Simulation summary

r²SCAN predicts that germanium-doped ZrO2 in the polar Pca2_1 phase, Ge on 6.25% of cation sites ((001) film, -2% biaxial strain, Zr30Ge2O64 SQS cell, single domain, axis 1 = long axis, axis 3 ∥ P (fluorite reference)) (remark: not checked against measurements) has a second-order elastic constant C44 of 84 GPa, a second-order elastic constant C55 of 78 GPa and a second-order elastic constant C66 of 124 GPa. r²SCAN predicts that orthorhombic Pca2_1 ZrO2:Sc (6.25% of cation sites) with compensating vacancies on 1.56% and additional uncompensated vacancies on 1.56% of the O sites (at zero stress, single quasirandom Zr30Sc2O62 supercell without domain walls, tensor axes: 1 long axis, 3 along P (P = 0 in fluorite)) (remark: not checked against measurements) has a second-order elastic constant C44 of 77 GPa, a second-order elastic constant C55 of 75 GPa and a second-order elastic constant C66 of 106 GPa. GGA-PBEsol predicts that polar orthorhombic (Pca21) ZrO2 with Tm on 18.8% of the cation sites and compensating vacancies on 4.69% of the O sites (stress-free, one quasi-random Zr26Tm6O61 cell, single domain, axis 1 the long one and 3 along the polarization as counted from fluorite) (remark: not checked against measurements; the polar phase is strongly distorted) has a second-order elastic constant C44 of 60 GPa, a second-order elastic constant C55 of 59 GPa and a second-order elastic constant C66 of 69 GPa. r2SCAN+rVV10 gives polar orthorhombic (Pca21) HfO2 with W on 12.5% of the cation sites and compensating vacancies on 6.25% of the cation sites (stress-free, one quasi-random Hf26W4O64 cell, single domain, axis 1 the long one and 3 along the polarization as counted from fluorite) (remark: not checked against measurements) a second-order elastic constant C44 of 73 GPa, a second-order elastic constant C55 of 53 GPa and a second-order elastic constant C66 of 101 GPa. r²SCAN predicts that polar o-Hf0.5Zr0.5O2 with 6.25% of the cations replaced by Ga and 1.56% of the O sites left vacant as compensation ((001) film, 0% biaxial strain, Hf15Zr15Ga2O63 SQS cell, single domain, axis 1 = long axis, axis 3 ∥ P (fluorite reference)) (remark: not checked against measurements) has a second-order elastic constant C44 of 75 GPa, a second-order elastic constant C55 of 63 GPa and a second-order elastic constant C66 of 102 GPa. HSE gives polar orthorhombic (Pca21) HfO2 with Lu on 3.12% of the cation sites and Nb on 3.12% of the cation sites (at zero stress, single quasirandom Hf30LuNbO64 supercell without domain walls, tensor axes: 1 long axis, 3 along P (P = 0 in fluorite)) (remark: not checked against measurements) a second-order elastic constant C44 of 98 GPa, a second-order elastic constant C55 of 89 GPa and a second-order elastic constant C66 of 133 GPa. GGA-PBEsol predicts that polar orthorhombic (Pca2_1) Hf0.5Zr0.5O2, Si on 3.12% of cation sites, uncompensated O vacancies on 1.56% of O sites (at zero stress, single quasirandom Zr16Hf15SiO63 supercell without domain walls, tensor axes: 1 long axis, 3 along P (P = 0 in fluorite)) (remark: not checked against measurements) has a second-order elastic constant C44 of 81 GPa, a second-order elastic constant C55 of 83 GPa and a second-order elastic constant C66 of 113 GPa. DFT-LDA predicts that polar orthorhombic (Pca21) Hf0.5Zr0.5O2 with In on 18.8% of the cation sites and compensating vacancies on 4.69% of the O sites (stress-free, one quasi-random Hf13Zr13In6O61 cell, single domain, axis 1 the long one and 3 along the polarization as counted from fluorite) (remark: not checked against measurements; the polar phase is strongly distorted; a more distorted form of the stress-free polar phase is lower) has a second-order elastic constant C44 of 65 GPa, a second-order elastic constant C55 of 63 GPa and a second-order elastic constant C66 of 83 GPa. DFT-LDA predicts that polar o-ZrO2 with 6.25% of the cations replaced by Gd and 1.56% of the O sites left vacant as compensation ((001) film, +2% biaxial strain, Zr30Gd2O63 SQS cell, single domain, axis 1 = long axis, axis 3 ∥ P (fluorite reference)) (remark: not checked against measurements) has a second-order elastic constant C44 of 74 GPa, a second-order elastic constant C55 of 70 GPa and a second-order elastic constant C66 of 98 GPa. DFT-LDA predicts that polar o-HfO2 with 6.25% of the cations replaced by Al and 1.56% of the O sites left vacant as compensation ((001) film, 0% biaxial strain, Hf30Al2O63 SQS cell, single domain, axis 1 = long axis, axis 3 ∥ P (fluorite reference)) (remark: not checked against measurements) has a second-order elastic constant C44 of 75 GPa, a second-order elastic constant C55 of 73 GPa and a second-order elastic constant C66 of 114 GPa. r²SCAN gives polar o-ZrO2 with 6.25% of the cations replaced by Sm and 1.56% of the O sites left vacant as compensation (at zero stress, single quasirandom Zr30Sm2O63 supercell without domain walls, tensor axes: 1 long axis, 3 along P (P = 0 in fluorite)) (remark: not checked against measurements) a second-order elastic constant C44 of 80 GPa, a second-order elastic constant C55 of 71 GPa and a second-order elastic constant C66 of 104 GPa. GGA-PBEsol gives polar o-ZrO2 with 6.25% of the cations replaced by Zn and 3.12% of the O sites left vacant as compensation (at zero stress, single quasirandom Zr30Zn2O62 supercell without domain walls, tensor axes: 1 long axis, 3 along P (P = 0 in fluorite)) (remark: not checked against measurements) a second-order elastic constant C44 of 63 GPa, a second-order elastic constant C55 of 65 GPa and a second-order elastic constant C66 of 84 GPa. DFT-LDA predicts that polar o-Hf0.5Zr0.5O2 with 6.25% of the cations replaced by Gd and 1.56% of the O sites left vacant as compensation ((111) film, +2% biaxial strain, Hf15Zr15Gd2O63 SQS cell, single domain, axis 1 = long axis, axis 3 ∥ P (fluorite reference)) (remark: not checked against measurements) has a second-order elastic constant C44 of 78 GPa, a second-order elastic constant C55 of 65 GPa and a second-order elastic constant C66 of 101 GPa. GGA-PBEsol predicts that polar orthorhombic ZrO2 (space group Pca2_1) with 6.25% of the cations replaced by Sc and 3.12% of the anions replaced by F (at zero stress, single quasirandom Zr30Sc2O62F2 supercell without domain walls, tensor axes: 1 long axis, 3 along P (P = 0 in fluorite)) (remark: not checked against measurements) has a second-order elastic constant C44 of 80 GPa, a second-order elastic constant C55 of 82 GPa and a second-order elastic constant C66 of 116 GPa. HSE gives cerium-doped HfO2 in the polar Pca2_1 phase, Ce on 12.5% of cation sites (at zero stress, single quasirandom Hf28Ce4O64 supercell without domain walls, tensor axes: 1 long axis, 3 along P (P = 0 in fluorite)) (remark: not checked against measurements) a second-order elastic constant C44 of 92 GPa, a second-order elastic constant C55 of 79 GPa and a second-order elastic constant C66 of 119 GPa. r²SCAN gives polar orthorhombic (Pca21) ZrO2 with Y on 3.12% of the cation sites and Nb on 3.12% of the cation sites (at zero stress, single quasirandom Zr30YNbO64 supercell without domain walls, tensor axes: 1 long axis, 3 along P (P = 0 in fluorite)) (remark: not checked against measurements) a second-order elastic constant C44 of 84 GPa, a second-order elastic constant C55 of 81 GPa and a second-order elastic constant C66 of 118 GPa.